Computed values

MACE-MPA-0 (machine-learned potential) predicts that a freestanding sheet of Hf2Zr2S3Se5 has a formation energy of -1.4 eV per atom.
vdW-DF2 predicts that ZrTiVN (P-6m2) (biaxially strained by -3% in the (0001) plane) has a density of states within about 0.2 eV of the Fermi level of 1.118 states/eV per atom, an energy relative to the unstrained cell of 28.57 meV/atom and a mean in-plane stress, positive in tension of -10.43 GPa.
PBEsol predicts that Cu2O (Pn-3m) has an electron effective mass of 0.95 electron masses. As measured, it has an electron mass of 0.98 m_e.
PET-OMat-S+D3(BJ) (machine-learned potential) predicts that BiTaCl8 (P2) has a shear modulus (Hill average) of 4.40 GPa, a Young's modulus (Hill average) of 11.44 GPa and a Poisson's ratio (Hill average) of 0.300.